* V$_{4}$MoAl (#123), neutral antisite vanadium on the aluminum sublattice, 24-atom host supercell: r2SCAN N(E) within ~0.4 eV of E$_{F}$ 1.023 states/eV per atom